Calculated properties

crystal, symmetry, functional, result
RbCd₄P₂Bi, No. 12, PBEsol, unit cell dimension a 7.697 Å; lattice constant b 4.447 Å; c 13.04 Å; density ρ 6.117 g/cc; mean nearest-neighbour (NN) spacing 2.738 Å; average distance between Rb and its 12 nearest neighbours 3.640 Å
MgZnS₂, No. 122, DD-r²SCANH, theoretical widest DOS gap near the Fermi level E_F 4.777 eV; theoretical E_LUMO − E_HOMO 4.777 eV